## mullite-type Bi<sub>2</sub>Ga<sub>4</sub>O<sub>9</sub>
HSEsol results
elastic stiffness coefficient c<sub>33</sub>: 230 GPa
elastic stiffness coefficient c<sub>44</sub>: 71.2 GPa
elastic stiffness coefficient c<sub>66</sub>: 80.8 GPa

## manganese germanium phosphide (space group I-42d, No. 122)
r2SCANh results
lattice parameter a: 5.613 Å
unit cell dimension c: 10.589 Å